* MgZn2Al2Si3N8 in Pm, #6: LDA mean electron effective mass 0.42 electron masses
* lithium titanium oxide LiTiO2 in I41/amd, #141: PBE volume 8.8 Å³ per atom
* SrMgHfTiO6 in Pmm2: PBEsol density 5.529 g/cm³, mean distance to the nearest neighbour 1.993 Å, lattice constant a 5.559 Å, lattice constant b 5.613 Å, lattice constant c 4.180 Å, mean distance from Sr to its 12 nearest neighbours 2.877 Å
* lanthanum scandium silicide LaScSi in I4/mmm, #139: PBE volume 25.3 Å³ per atom
* phenacite-type germanium(IV) nitride, neutral Ge vacancy (V_Ge), Ge-rich environment, 42 atoms per supercell: PBEsol (remark: doubtful: it includes the strain energy of another functional's geometry) formation energy 8.77 eV
* titanium niobium nitride Ti3Nb2N5 in I4/mmm, #139, (110) surface plane, film thickness 8.6 Å: PBEsol surface energy 1.39 J/m²
* Fe2Ni3 intermetallic in Immm, #71, (001) surface plane, film thickness 12.6 Å: PBE work function 4.46 eV
* BaSrAl8 intermetallic in C2/m, #12: MACE-MPA-0 (machine-learned potential) volume 22.9 Å³ per atom
* PtSTe in P63mc, sheet, 2 layers: LDA density of states within about 0.2 eV of the Fermi level 0.746 states/eV per atom
* Sb2Se2Te in R3m, #160, freestanding sheet, 3L: r²SCAN+D3(BJ) mean distance to the nearest neighbour 2.904 Å, height between the outermost atoms 26.76 Å, mean spacing of the layers 9.911 Å
* aluminum gallium oxide Al3GaO6 in Cm, #8: PBEsol density 4.195 g/cm³, mean distance to the nearest neighbour 1.801 Å, lattice constant a 11.96 Å, lattice constant b 2.960 Å, lattice constant c 5.681 Å, β of the conventional cell 103.8 °
* HfZrGe2O8 in I-4, #82, substitutional Ga on the Ge site (Ga_Ge) (site 1 of 2), 1 of 4 replaced: PBE lattice constant a 4.927 Å, lattice constant c 10.62 Å, mean distance from the doped site to its 4 nearest neighbours 1.881 Å, change in volume per atom 0.924 %
* IrRu3Se8 in R-3: PBEsol energy of mixing from RuSe2 and IrSe2 in the Pa-3 structure -12.08 meV/atom
* zinc metasilicate in Imm2, #44, neutral Zn-on-Si antisite defect (Zn_Si) (site 2 of 2), 30-atom supercell, referenced to the pure elements: SevenNet-0+D3(BJ) (machine-learned potential) formation energy 7.42 eV
* Mg2CdHg2S2Te3 in Cm, #8, (010) surface plane, film thickness 6.5 Å: PET-OMat-S (machine-learned potential) surface energy 0.24 J/m²
* fcc copper, (110) surface plane, film thickness 7.5 Å: SevenNet-l3i5 (machine-learned potential) surface energy 1.62 J/m² [measured: Cu (Fm-3m): mean surface energy 1.78 J/m²]
* InGaSSe in R3m, sheet, 4 layers: PBE+D3 (remark: doubtful) electron affinity 3.91 eV
* D019 WCo3 in P63/mmc, #194, (0001) surface plane, film thickness 4.1 Å: MACE-MPA-0 (machine-learned potential) surface energy 2.53 J/m²
* CuPt-ordered InGaSb2, (11-20) surface plane, film thickness 4.5 Å: PBEsol electron affinity 3.84 eV
* Ag2LiCl2Br in P3m1, #156, (11-20) surface plane, film thickness 3.8 Å: HSE06 calculated smallest direct gap 3.931 eV
* aluminum indium gallium phosphide AlIn2GaP4 in Pm, #6: GFN1-xTB (tight binding) shear modulus (Hill average) 31.37 GPa, Young's modulus (Hill average) 82.17 GPa, Poisson's ratio (Hill average) 0.310, Vickers hardness (empirical estimate) 4.737 GPa, longitudinal speed of sound in a polycrystal 5.387 km/s, transverse speed of sound in a polycrystal 2.829 km/s
* magnesium mercury zinc telluride Mg2HgZnTe4 in R3m, #160, (11-20) surface plane, film thickness 9.1 Å: RPBE (remark: doubtful: it includes the strain energy of another functional's geometry) surface energy 0.19 J/m²
* Zr3TiGe4Si4 in C222: r2SCAN density of states within about 0.4 eV of the Fermi level 0.323 states/eV per atom, energy of mixing from TiGeSi and ZrGeSi in the F222 structure 15.87 meV/atom
* CSi3 in P3m1, #156, (11-20) surface plane, film thickness 8.4 Å: LDA calculated band gap 0.21 eV
* δ-TaNi3, (100) surface plane, film thickness 6.4 Å: PBE work function 4.74 eV
* Ti2GeSi3 in C2, #5: r2SCAN density of states within about 0.4 eV of the Fermi level 0.332 states/eV per atom
* Pt3Se4Te2 in P-3m1, #164, neutral Te self-interstitial (Te_i), periodic cell with 36 atoms: vdW-DF2 density of states within about 0.4 eV of the Fermi level 0.333 states/eV per atom
* δ-Pd2Al3 in P-3m1, #164, substitutional Cd on the Al site (Cd_Al) (6-fold site), 1 of 18 replaced: r2SCAN density of states within about 0.4 eV of the Fermi level 0.246 states/eV per atom
* Al3PAsSb in P3m1, #156: PBE calculated smallest direct gap 0.626 eV
* GeSi3O8 in C2/m, #12, substitutional N on the O site (N_O) (site 2 of 3), x_N = 12.5%: HSE06@PBE (remark: doubtful) calculated widest gap near the Fermi level 2.626 eV
* germanium in P-3m1, #164, -2% biaxial strain in the (0001) plane: HSE06 calculated widest gap near the Fermi level 0.565 eV, calculated gap between filled and empty levels 0.565 eV
* thortveitite-type Cd2As2O7 in C2/m: PBE0@PBE calculated smallest direct gap 4.382 eV